Simulation summary

We ran r²SCAN+rVV10 on Ga$_2$O$_3$Sn [P2/m] and found that its ρ is 5.86 g/cm³, its formation energy with respect to competing phases is 215 meV/atom, its crystal binding energy relative to isolated atoms is 4.59 eV atom⁻¹ and its DOS at E$_F$ is 0.12 per eV per atom.

When Al$_2$MoSe$_4$ [P$\bar{1}$] (spin-restricted) is calculated with r²SCAN+rVV10, the ρ is 4.69 g/cm³ and the crystal binding energy relative to isolated atoms is 4.28 eV atom⁻¹.

When AlB$_2$BiO$_6$ [C2] is calculated with HSE, the theoretical smallest direct gap is 6.03 eV.

When Mg$_3$NiSb [Pnma] is calculated with r²SCAN+rVV10, the ρ is 4.20 g/cm³, the formation energy with respect to competing phases is 177 meV/atom, the crystal binding energy relative to isolated atoms is 2.76 eV atom⁻¹ and the DOS at E$_F$ is 0.32 per eV per atom.

We ran r²SCAN on Ti3Si [P42/n] and found that its ρ is 4.35 g/cm³, its formation energy with respect to competing phases is 8 meV/atom, its crystal binding energy relative to isolated atoms is 5.21 eV atom⁻¹ and its DOS at E$_F$ is 0.69 per eV per atom.

We ran r²SCAN+rVV10 on As$_2$Be$_2$Mn$_2$Te$_{10}$Zn$_9$(0001) [P3m1] and found that its surface energy σ is 0.88 J/m^2.

We ran r²SCAN+D4 on 1T-silicon ditelluride and found that its rigidity modulus is 11 GPa and its elastic modulus is 30 GPa.

When CrNiO$_2$ [P2$_1$/m] is calculated with r²SCAN+U, the ΔH$_f$ is -1.59 eV atom⁻¹.

When InMg$_3$N$_3$ [P4$_1$] is calculated with r²SCAN, the V/N is 13.0 Å³/atom.

We ran r²SCAN on PbReO3 [Imma] and found that its ΔH$_f$ is -1.38 eV atom⁻¹.

We ran HSEsol on Ge$_5$O$_{16}$Si$_3$ [Cmmm] and found that its net magnetic moment μ is 0.00 μB per atom.

When Bi2NiSiS6 [P21/c] is calculated with r²SCAN+rVV10, the ΔH$_f$ is -0.52 eV atom⁻¹.

When In$_2$Sn$_5$V$_3$ [P$\bar{1}$] is calculated with r²SCAN, the ΔH$_f$ is -0.05 eV atom⁻¹.

We ran r²SCAN on BY$_7$ [Pmmn] and found that its V/N is 29.8 Å³/atom.

We ran r²SCAN+D4 on Ge$_2$Po$_5$Sb$_2$ [P$\bar{3}$m1] and found that its B$_0$ is 40 GPa.

We ran r²SCAN on ZnNbN [Cm] and found that its V/N is 12.3 Å³/atom.

We ran r²SCAN+U on AlCs$_4$Cu$_4$F$_{24}$Li$_2$Ni [P2/m] and found that its V/N is 14.2 Å³/atom.

We ran r²SCAN on ε-iron monosilicide [P2$_1$3] and found that its V/N is 11.0 Å³/atom.

We ran r²SCAN+U on F$_{11}$K$_3$Li$_2$Ti$_2$ [C2/m] and found that its rigidity modulus is 24 GPa and its elastic modulus is 62 GPa.

We ran r²SCAN on AuF$_6$Y [C2/m] and found that its net magnetic moment μ is 0.00 μB per atom.

We ran G0W0 from r²SCAN on Pb$_3$SnTe$_4$ [P4/mmm] and found that its minimum direct gap from r²SCAN-based G₀W₀ is 0.71 eV and its energy of the minimum direct gap above E$_g$ in r²SCAN-based G₀W₀ is 0.00 eV.

When Ba3InBi3 [Cmcm] (no spin) is calculated with r²SCAN, the ΔH$_f$ is -0.98 eV atom⁻¹.

When BiNbO$_6$Re [P2$_1$/c] is calculated with HSE, the ΔH$_f$ is -1.86 eV atom⁻¹.

We ran r²SCAN on Ca$_4$Ge$_5$O$_{24}$Sr$_4$Ti$_3$(101) [P1] and found that its surface energy σ is 1.32 J/m^2.